Simulation summary

Calculations on SnZnRb2Te4 (space group I-42m) with LDA yield an atomic volume of 32.7 Å³ per atom.